MgGeN2 (magnesium germanium nitride) (#166) by PET-OMAD-S (machine-learned potential) => B_0 193 GPa